Simulation summary

Formula & Symmetry & Case & Theory & Result \\
\hline
ordered Ba0.5Sr0.5 & Pm-3m, No. 221 & - & DFT (PBEsol) & single-crystal elastic constant C44 12.08 GPa; VRH Poisson's ratio 0.249; aggregate compressional wave velocity V_P 2.383 km/s; S-wave velocity of the polycrystalline material 1.377 km/s; Debye characteristic temperature from elastic data 119.8 K \\
S8SnV2W & Pmm2, No. 25 & - & HSE06+D3(BJ) & density of states within about 0.4 eV of the Fermi energy 0.192 states/eV per atom; spin polarization near E_F 19.07 %; highest spin magnetic moment among all atomic sites 1.228 μB \\
AlGaN3Sc & I4mm, No. 107 & P = 10 GPa & HSE06 hybrid DFT & theoretical direct band gap 1.919 eV \\
Ga2AlN2P & P3m1 & +2% biaxial strain in the (11-20) plane & DFT (PBEsol) & average volume per atom 14.1 Å³ per atom \\